{"compound": "InAuTi4N2", "space_group": "P-6m2", "system": "tin at the indium position (Sn_In), 1 in 4", "method": "SG4", "mean density of states in a window of roughly ±0.4 eV centred on EF [states/eV per atom]": 0.522}